| Compound | System | Theory | Remark | Result |
|---|---|---|---|---|
| thermal-mode ALD Rh on Rh(211) (precursor: Rh(CH2CHCH2)(CO)2, co-reactant: CH3OH) | doses: 10 Pa for 2 s then 100 Pa for 10 s, with 5 s purges | a mean-field microkinetic model on rev-vdW-DF2 (worse than guessing on published processes) | this model missed its lab check; every site acts as a step edge in the model; the precursor already loosens a ligand as it lands; the model has no sink for the precursor's carbon, so any that stays limits growth; no growth of Rh, with solid C favoured; that may be false, as this functional puts deposition too far uphill | net Rh growth per cycle (300 °C) 0.012 atoms/nm²; net Rh growth per cycle (400 °C) 0.14 atoms/nm² |
| thermal ALD of RhSi on Si-terminated MnP-type RhSi(011) (axes b < a < c) from [RhCl(CO)2]2, then SiH4, then H2 | doses: 10 Pa for 2 s then 100 Pa for 10 s then 100 Pa for 10 s, with 5 s purges | a mean-field microkinetic model on RPBE//rev-vdW-DF2 (worse than guessing on published processes) | this model missed its lab check; growth from the precursor alone may be false; the model has no sink for the precursor's carbon, so any that stays limits growth; some by-products' volatility is assumed; saturation is unsure, as dense layers rebuild the surface; self-limited growth | net Rh growth per cycle (100 °C) 0.23 atoms/nm²; net Si growth per cycle (100 °C) 0.23 atoms/nm² |